We ran r²SCAN+rVV10 on C6H16Cl2N2 [P21/c] and found that its mean on site force constant (C) is 811 N/m, its mean on site force constant (H) is 230 N/m, its mean on site force constant (N) is 924 N/m and its mean on site force constant (Cl) is 38 N/m.